{"compound": "α-cristobalite SiO2(101) with 4.9 single silanols per nm²", "system": "band of the O-H stretch of weakly hydrogen-bonded OH bonded to Si (the highest in wavenumber of 3 such; one mode per cell) at the reacting site after the step Hf-O-H* + TiCl4 → Hf-O-TiCl3* + HCl (earlier: HfCl4 binds at O-H and loses Cl as HCl, then H2O replaces the grafted group's Cl with OH, releasing HCl (three times)), 1.6 nm² cell", "method": "PBEsol", "remark": "the product may have lower forms", "mean internuclear distance r of the bonds taking part in the stretch [angstrom]": 0.977}